Calculations on the S-substituted Σ5 (210)[001] STGB (Al site) of CsCl-type RuAl (solute coverage of 0.84 nm⁻²) with RPBE (remark: not checked against measurements) yield a segregation energy from the same sort of site in bulk RuAl (negative if bound) at the most stable site of -1.01 eV.
With r2SCAN-D4//PBE0-D3(BJ), we obtain for the gas-phase reaction SiH3(OMe) → SiH3 + OMe (remark: not checked against measurements) a bond dissociation enthalpy (BDE) at 298 K of 422.6 kJ/mol.
Calculations on gaseous TiCl(NMe2) (name: chloro(dimethylamido)titanium) with B2GP-PLYP-D3(BJ)//ωB97X-D3(BJ) (remark: the singlet is spin-contaminated, so the true gap is probably about twice this) yield an electronic energy difference (singlet minus triplet) of 0.40 eV.
With GGA-PBEsol, we obtain for La on Mo's site in a stack of amorphous Al2O3 between Mo(110) electrodes (interface 1, 0.8 Å from the electrode's outermost plane, site bonded to 3 Al and 10 Mo, 8.9×10¹³ /cm²) (remark: one site in one model; includes a wider rearrangement of the stack; only its sign was checked against measurements) an electron barrier shift (positive for an increase in effective work function) of -0.39 eV.
With r2SCAN-D4/SMD//B3LYP-D4, we obtain for the reaction of H2O2 with GeF3–OGe(OH)3 (model compound for GeO2) in water that cleaves the Ge–O linkage but not the reagent's O–O bond (explicit solvation by 3 further H2O, 1 mol dm⁻³ etchant, by an associative mechanism) (remark: this method missed its lab check) a Gibbs energy change ΔG for forming the prereaction complex from the separated reactants at 25 °C of 18.9 kJ/mol, a Gibbs free energy of the first intermediate (adduct) relative to the separated reactants at 25 °C of -20.2 kJ/mol, a ΔG(IM2) relative to isolated reactants (adduct, T = 25 °C) of -26.6 kJ/mol, a Gibbs free energy of TS3 (Ge-O bond formation) relative to the separated reactants at 25 °C of -18.1 kJ/mol, an Int3 adduct free energy vs. free reactants (25 °C) of -33.5 kJ/mol and a free energy ΔG of the fourth reaction intermediate referenced to infinitely separated reactants (adduct, 25 °C) of -48.2 kJ/mol.
With r2SCAN-D4/SMD//B3LYP-D4 with no outer waters and a literature proton hydration energy, we obtain for the ligand exchange [WO2(OH)2(H2O)2] + Cl⁻ + H⁺ ⇌ [WO2Cl(OH)(H2O)2] + H2O in water (remark: not checked against measurements, and ωB97M-V/SMD's mean absolute error on binding constants is 8.1 log units) a log K at 25 °C of 4.8.
With rev-vdW-DF2, we obtain for SiH2CH2CHCH2 adsorbed on Co/Si-terminated CoSi(100) a q_ads (Bader) of -0.08 e, an adsorption-induced work function change at a coverage of one adsorbate per 1.17 nm² of -0.46 eV and a highest harmonic wavenumber of the adsorbate of 3074 1/cm.
With rev-vdW-DF2, we obtain for Rh(CH2CHCH2) adsorbed on Rh(211) a shortest adsorbate-surface Rh-Rh bond length of 2.53 Å, a shortest adsorbate-to-substrate C–Rh bond distance of 2.10 Å, a d_max(C-H) within the adsorbate of 1.13 Å, a r_max(C–C), adsorbate-internal bonds of 1.45 Å and a length of the Rh–C bond in the adsorbed state of 2.35 Å.
With BEEF-vdW on rev-vdW-DF2 geometries, we obtain for an ordered monolayer of the thiol C12H10S (R-SH → RS* + ½ H2, R = biphenyl-4-yl) on bare W(110) (4.72 molecules per nm², 2 per cell) (remark: this kind of calculation missed its lab check; such changes were mostly too negative) an overlayer-induced change in work function ΔW of -1.84 eV.
With r2SCAN-D4//ωB97X-D3(BJ), we obtain for the gas-phase dissociative electron attachment e⁻ + SnMe2(vinyl) → SnMe2 + C2H3⁻ (remark: not checked against measurements) a thermochemical threshold Eth(0 K) of 1.50 eV.
With DD-PBE0, we obtain for V_O in amorphous Ga-Zn-O (Ga:Zn = 2:1 at. ratio) (mean across sites) (remark: a learned potential made the glass; not checked against measurements) a lowest single-hop migration barrier of the vacancy in charge state +2 of 0.85 eV.
Calculations on dissociation of adsorbed CHOH into HCO* and H* on Si-terminated t-MoSi2(112) (tetragonal) with harmonic transition-state theory on rev-vdW-DF2 (remark: this method missed its lab check on barriers; the surface itself rearranges) yield a log10 of the forward rate coefficient in s⁻¹ at 200 °C of 6.2, a log10 of the forward rate coefficient in s⁻¹ at 300 °C of 7.5 and a log10 of the forward rate coefficient in s⁻¹ at 400 °C of 8.4.